crystal  space group  measured  functional  remark  result
NiPd6Pt  P4/mmm  -  r2SCAN  -  colour CIELAB (L*) 88; colour CIELAB (a*) 2; colour CIELAB (b*) 4; colour CIELAB (C*) 5
HoMgSn  I4/mmm, #139  -  r2SCAN  -  electrons per atom (filled shells, Ho 5d) 2.3; band centre from the Fermi level (filled shells, Ho 5d) -1.80 eV; electrons per atom (filled shells, Sn 5s) 1.4; band centre from the Fermi level (filled shells, Sn 5s) -7.52 eV; electrons per atom (filled shells, Sn 5p) 3.5; band centre from the Fermi level (filled shells, Sn 5p) -2.17 eV
iron(II) dihydrogen diphosphate  C2/c, #15  -  r2SCAN+U  -  energy above hull 0.0 meV/atom; density 3.06 g/cm³
Ba3In3Sn8  Immm  -  r2SCAN  -  interband ε2 (0.5 eV) 77; interband ε2 (0.75 eV) 57; interband ε2 (1 eV) 48; interband ε2 (1.25 eV) 38; interband ε2 (1.5 eV) 31; interband ε2 (2 eV) 20
LiPd2Al4  R-3m, #166  -  r2SCAN  -  resistivity times mean free path along worst axis 10.2 ×10⁻¹⁶ Ω m²
NaCa4F10  C2/m, #12  -  r2SCAN  -  other spins edge below the valence band top 0.06 eV; other spins edge above the conduction band bottom 6.63 eV
MoCrRh2  I4/mmm  -  r2SCAN  -  formation energy -0.1 eV/atom
Mn5Si  Amm2, #38  -  r2SCAN  -  formation energy -0.1 eV/atom
CaYZnAl  P4mm, #99  -  r2SCAN  -  net magnetic moment 0.0 μB/atom
YCu2ScO4  P-3m1, #164  -  r2SCAN  -  bulk modulus 136 GPa
GaCr3TiSe8  R3m, #160  -  r2SCAN shifted to the HSE06 gap  -  computed onset above band gap 0.04 eV; onset of direct absorption at 10 per μm 1.80 eV; direct absorption at 589 nm 18 per μm; efficiency of an ideal solar cell 0.5 μm thick by direct absorption 30.2 %
Li2LaSbSe4  Imma, #74  -  r2SCAN+rVV10  -  formation energy -1.3 eV/atom
RbK2GaAs2  Ibam, #72  -  r2SCAN+rVV10 shifted to the HSE06 gap  -  refractive index at 589 nm (along a) 3.22; refractive index at 589 nm (along b) 3.60; refractive index at 589 nm (along c) 3.24
Cs2Rb3IrO6  C2/m, #12  -  r2SCAN  -  net magnetic moment 0.2 μB/atom
Rb2KAt3  P-3m1  -  r2SCAN+rVV10  -  energy above hull 1 meV/atom; density 4.64 g/cm³; formation energy with spin-orbit coupling -1.392 eV/atom
Mg2ZnGa9  P4/mmm, #123  -  r2SCAN  -  absorption of a small sphere in water (400 to 700 nm) 3.0 μm²/μm³; absorption of a small sphere in water (700 to 1350 nm) 0.71 μm²/μm³
V2FeB2  Immm, #71  -  r2SCAN  metallic, and in good metals electrons carry most of the heat  bulk over shear modulus 1.35; longitudinal sound speed 9.04 km/s; transverse sound speed 5.52 km/s; mean sound speed 6.10 km/s; Debye temperature 860 K; minimum lattice thermal conductivity 2.5 W/(m K)
K3Cr(CN)6  P21/c  refractive index = 1.5244 (at 589 nm, middle principal value)  r2SCAN shifted to the HSE06 gap  -  refractive index at 589 nm (perpendicular to the ab plane) 1.62; refractive index at 589 nm (along b) 1.62; refractive index at 589 nm (along a) 1.63
WCrRh6  P-6m2  -  r2SCAN  -  electrons per atom (filled shells, W 5d) 4.7; band centre from the Fermi level (filled shells, W 5d) -3.56 eV; electrons per atom (filled shells, Cr 3d) 4.9; band centre from the Fermi level (filled shells, Cr 3d) -2.32 eV; electrons per atom (filled shells, Rh 4d) 8.2; band centre from the Fermi level (filled shells, Rh 4d) -3.28 eV
BaLaZrN3  P2_1/m, #11  -  r2SCAN+SOC  -  valence spin splitting 0.00 meV; valence spin splitting coefficient α 0.00 eV Å; conduction spin splitting 0.00 meV; conduction spin splitting coefficient α 0.00 eV Å
Er2ReB6  Pbam, #55  -  r2SCAN  -  colour CIELAB (L*) 70; colour CIELAB (a*) -1; colour CIELAB (b*) -1; colour CIELAB (C*) 1
NiCoAsO6  P-31c, #163  -  r2SCAN+U  -  states at the Fermi level 0.38 per eV per atom
CaLaAgFeO6  Pc, #7  -  r2SCAN+U shifted to the HSE06 gap  -  refractive index at long wavelengths 2.70; electronic permittivity 7.29; refractive index at 589 nm 3.41; birefringence at long wavelengths 0.344; birefringence at 589 nm 0.707; onset of direct absorption at 1 per μm 1.70 eV
Sr3SnAt2  Immm, #71  -  r2SCAN+rVV10  -  volume 42 Å³/atom
Sr2Cu2TeO6Br2  P2_1/c, #14  -  r2SCAN  -  electron mass (along b) 2.8 m_e; electron mass (along c) 27 m_e
C14H14N4O6  P-1, #2  -  r2SCAN+rVV10  -  electron mass (at 20° from [110]) 2.4 m_e; electron mass (at 18° from [1−10]) 3.7 m_e; electron mass (at 2° from the normal to the ab plane) 27 m_e
MnFe(PO4)2  Pmn2_1, #31  -  r2SCAN+U  -  electrons per atom (filled shells, Mn 3d) 4.9; band centre from the valence band top (filled shells, Mn 3d) -3.37 eV; electrons per atom (filled shells, Fe 3d) 5.6; band centre from the valence band top (filled shells, Fe 3d) -6.25 eV; electrons per atom (filled shells, P 3p) 1.0; band centre from the valence band top (filled shells, P 3p) -5.62 eV
HfCu2Zn  Fm-3m, #225  -  r2SCAN  -  colour CIELAB (L*) 74; colour CIELAB (a*) 10; colour CIELAB (b*) 18; colour CIELAB (C*) 21
Zr3NiRh2Ga3  P-62m, #189  -  r2SCAN  -  volume 16 Å³/atom
ZrTiCSe  P-3m1, #164  -  r2SCAN  -  states at the Fermi level per eV per atom of its element (Zr 4d) 0.23; states at the Fermi level per eV per atom of its element (Ti 3d) 0.44; states at the Fermi level per eV per atom of its element (C 2p) 0.025; states at the Fermi level per eV per atom of its element (Se 4p) 0.028
CePt3B  P4mm, #99  -  r2SCAN  -  net magnetic moment 0.2 μB/atom
Ga2Se2S  I41md  -  r2SCAN+rVV10  -  electron density of states mass 0.68 m_e; effective density of conduction states at 300 K 1.4e+19 per cm³; distance to the next conduction band 0.15 eV; hole mass 0.64 m_e; hole density of states mass 1.7 m_e; effective density of valence states at 300 K 5.8e+19 per cm³